DFT results

formula & symmetry & method & mass per unit volume [g cm⁻³] & energy relative to competing phases [meV atom⁻¹] & E$_{coh}$ [eV per atom] \\
\hline
LiNi$_2$SbO$_6$ & R3 & DFT-r2SCAN & 5.74 & 41 & 4.48 \\
CsCuZnSe2 & I4/m & DFT-r2SCAN & 5.11 & 71 & 3.03 \\